{"formula": "Pt", "sg": "Fm-3m", "case": "(001) surface, 11.9 Å film", "xc": "MS2", "work function [eV]": 5.75, "lab value": "Pt (Fm-3m): work function 5.64 eV (polycrystal, photoelectric effect)"}
{"formula": "Pb2CGe", "sg": "R3m, No. 160", "case": "(11-20) slab, film thickness 6.2 Å", "xc": "PBE", "remark": "doubtful: the cells may differ in a second way, such as a distortion that only some of them made, so their differences needn't come from the stated change", "surface energy [J/m2]": -0.27}